Simulation summary

With r2SCAN meta-GGA, we obtain for Ta₃Cu₅ (#123) (+0.8% biaxial strain in the (001) plane) (remark: doubtful) an E_strain of 1.291 meV per atom.
Calculations on HfSi (P63/mmc) with rSCAN (remark: doubtful: it includes the strain energy of another functional's geometry) yield an E_f of -0.22 eV/atom. Experiment gives HfSi (Pnma) a formation enthalpy of -142 kJ/mol, or -0.737 eV/atom (298 K).